Q: What does HSE06 give for an O_N-Va_Ga pair in GaN (charge +1, spin 3/2, about Cs symmetry, nucleus: Ga with 4 N at 1.93 to 1.94 Å, 1.94 Å from the atom with the most spin, mean of 2 alike) (remark: a state with opposed spins is lower; the ground state is unsure)?
A: The ⁶⁹Ga quadrupolar coupling constant CQ is 10.8 MHz, the nuclear quadrupole coupling asymmetry η is 0.10, the spin-up minus spin-down electron count in the atom's Voronoi cell is -0.002 electrons, the s-projected spin magnetization within the atom's PAW sphere is -0.006 electrons, the p-projected spin magnetization within the atom's PAW sphere is -0.011 electrons and the d-projected spin magnetization within the atom's PAW sphere is 0.010 electrons.